DFT results

Q: What does RPBE//rev-vdW-DF2 give for the SiH2CH3/Cu(111) adsorption system (remark: the same calculation in rev-vdW-DF2 missed its lab check)?
A: The formation energy relative to CH4(g), SiH4(g) and H2(g) is 0.40 eV.

Q: What does B3LYP-D4/C-PCM give for aqueous-phase oxidation of the Ge-H bond in the GeH(GeH3)2-H cluster model of Ge by the HO2⁻ anion (extra explicit H2O: 3, etchant: 1 mol/L, mechanism: one-step oxidation) (remark: this method missed its lab check; B3LYP-D4 and ωB97M-V disagree, so the saddle may be misplaced; ωB97M-V's barriers for Ge and SiGe are far above those from measured etch rates)?
A: The Gibbs free energy at 25 °C of the upper point relative to the lower point (points taken from the ωB97M-V barrier) is 102.6 kJ/mol.

Q: What does HISS give for a S-on-O substitution (S_O) in monoclinic HfO2 (P2_1/c) (at the O site with 3 Hf neighbors (average distance 2.08 Å), spin moment 0 μB in the +6 charge state and 1 μB in the +5 charge state, with the +6 charge state in a metastable structure) (remark: it has rearranged away from the named sites; the same atoms are lower as another defect; one charge is never the lowest (negative U); an unsure charge correction; one vibration describes it poorly; such values missed their lab check)?
A: The electron–phonon coupling strength (Huang–Rhys factor) in charge state +6, from the geometry of charge state +5 is 67, the energy of the effective phonon mode at charge +6, 1D configuration coordinate for the +6/+5 transition is 37 meV, the electron–phonon coupling strength (Huang–Rhys factor) in charge state +5, from the geometry of charge state +6 is 74 and the energy of the effective phonon mode at charge +5, 1D configuration coordinate for the +6/+5 transition is 36 meV.

Task: estimate the r2SCAN-D4//ωB97X-D3(BJ) result for gaseous Ti(OtBu)3⁻ (singlet, anion of: tris(tert-butoxo)titanium).
Answer: ΔE(singlet → triplet) excluding zero-point energy 0.27 eV